Calculations on Ba₄SnC₃ (space group #12) with hybrid DFT (HSE06) yield a calculated band gap of 0.56 eV.
Calculations on CoPd₂CuGe₂ (space group #31) with DFT (r2SCAN) yield a density of 9.74 g/cm³, an energy above competing phases of 82 meV/atom, a cohesive energy of 4.31 eV/atom and a states at Fermi level of 0.24 per eV per atom.